First-principles data

formula; symmetry; case; theory; result
barium titanium oxide Ba3Ti2O7; Fmm2, #42; under uniaxial strain of -1.5% in the [010] direction; r²SCAN; "energy relative to the unstrained cell 1.584 meV/atom; uniaxial stress, positive in tension -2.376 GPa"
LaSbS2F2; Pmn21, #31; biaxially strained by +2.25% in the (001) plane; PET-OMAD-S (machine-learned potential); "energy relative to the unstrained cell 7.089 meV/atom; mean in-plane stress, positive in tension 1.830 GPa"
Ga2Al4PNAs4; Cm; +4.5% shear strain between [001] and [010]; PET-MAD-S 1.6 (machine-learned potential); "energy relative to the unstrained cell 6.646 meV/atom; shear stress 2.400 GPa"
SrBiAsO6; P312; +1.2% biaxial strain in the (0001) plane; GGA-PBEsol; "energy relative to the unstrained cell 3.378 meV/atom; mean in-plane stress, positive in tension 3.145 GPa"
magnesium aluminum gallium selenide Mg3AlGaSe6; R3m, #160; under uniaxial strain of +3% in the [1-100] direction; rVV10; "energy relative to the unstrained cell 2.956 meV/atom; uniaxial stress, positive in tension 1.246 GPa"
ordered Zn0.5Cd0.5SnPAs; C2, #5; under uniaxial strain of +1% in the [001] direction; r²SCAN; "energy relative to the unstrained cell 0.449 meV/atom; uniaxial stress, positive in tension 0.579 GPa"
ordered Ga0.75Al0.25As0.25Sb0.75; P3m1, #156; under uniaxial strain of -3% in the [11-20] direction; HSE12s; "energy relative to the unstrained cell 7.807 meV/atom; uniaxial stress, positive in tension -3.100 GPa"
ordered Mg0.5Zn0.5Se; P-4m2, #115; +2.25% (001) biaxial strain, out-of-plane dimension fixed; GGA-PBEsol; "energy relative to the unstrained cell 7.592 meV/atom; mean in-plane stress, positive in tension 2.430 GPa"
Pb4SnTe5; R-3m; -2% biaxial strain in the (0001) plane; GGA-PBEsol; "energy relative to the unstrained cell 5.396 meV/atom; mean in-plane stress, positive in tension -1.335 GPa"
YSc2In2N5; Cm; +3% biaxial strain in the (001) plane; r²SCAN; "energy relative to the unstrained cell 23.04 meV/atom; mean in-plane stress, positive in tension 9.084 GPa"
LiLuNiSn; F-43m; +1% biaxial strain in the (001) plane; SevenNet-l3i5 (machine-learned potential); "energy relative to the unstrained cell 1.227 meV/atom; mean in-plane stress, positive in tension 1.171 GPa"
rhombohedral barium bismuth oxide; R-3, #148; under uniaxial strain of -1.6% in the [0001] direction; r²SCAN; "energy relative to the unstrained cell 1.781 meV/atom; uniaxial stress, positive in tension -2.161 GPa"
Si2CSn; Fmm2, #42; biaxially strained by +3.6% in the (001) plane; MS1; "energy relative to the unstrained cell 30.18 meV/atom; mean in-plane stress, positive in tension 7.018 GPa"
AgHg2GaTe4; I-42m; +2.4% biaxial strain in the (001) plane, other dimensions held; BEEF-vdW; "energy relative to the unstrained cell 8.003 meV/atom; mean in-plane stress, positive in tension 1.464 GPa"
ordered In0.25Al0.75P0.25As0.75; Pmm2, #25; under uniaxial strain of -2% in the [010] direction; PET-MAD-S 1.6 (machine-learned potential); "energy relative to the unstrained cell 2.984 meV/atom; uniaxial stress, positive in tension -2.053 GPa"
ordered Ge0.5Sn0.5S0.75Se0.25; R3m, #160; +1.12% shear, axes [1-100] and [0001]; GGA-PBEsol; "energy relative to the unstrained cell 0.276 meV/atom; shear stress 0.392 GPa"